Calculated properties

triclinic AsBiO$_{8}$Ta$_{2}$ (space group P-1); DFT-r2SCAN; E$_{f}$: -2.36 eV atom⁻¹